DFT results

| compound | space group | case | method | median energy of the optical transitions [eV] |
|---|---|---|---|---|
| TiCu$_2$F$_6$ | P-31m | - | HSE06 | 8.473 |
| Al$_4$BaO$_7$ | Pmn2$_1$ | Ga$_{\mathrm{Al}}$ center (site 2 of 2), dopant: Ga, 12.5% | HLE17 | 12.67 |